Ag3InGa8Se14 (space group Cm)
functional: r2SCAN+rVV10
formation energy from the elements: -0.6 eV atom⁻¹

Cs2GeI2Br2 (space group I4/mmm)
functional: r2SCAN+rVV10
formation energy from the elements: -1.3 eV atom⁻¹

C14H32Gd2O28 (space group No. 2)
functional: r2SCAN+rVV10
formation energy from the elements: -1.1 eV atom⁻¹

CsSc2Br6 (space group No. 12)
functional: r2SCAN+rVV10
formation energy from the elements: -1.9 eV atom⁻¹

TlCoScF6 (space group No. 12)
functional: r2SCAN+U
formation energy from the elements: -3.1 eV atom⁻¹

Zr4PdAu (space group No. 123)
functional: DFT (r2SCAN)
formation energy from the elements: -0.5 eV atom⁻¹

Fe3NiAl4 (space group P2/m)
functional: DFT (r2SCAN)
formation energy from the elements: -0.3 eV atom⁻¹

Ti4CBi2N (space group No. 164)
functional: DFT (r2SCAN)
formation energy from the elements: -0.8 eV atom⁻¹

Sn3AsS2 (space group No. 139)
functional: DFT (r2SCAN)
formation energy from the elements: -0.3 eV atom⁻¹

Ba8GeN2 (space group No. 12)
functional: r2SCAN+rVV10
formation energy from the elements: -0.4 eV atom⁻¹

AgPb2NpS5 (space group No. 36)
functional: r2SCAN+rVV10
formation energy from the elements: -0.9 eV atom⁻¹

Ca5PdZn4 (space group No. 123)
functional: DFT (r2SCAN)
formation energy from the elements: -0.3 eV atom⁻¹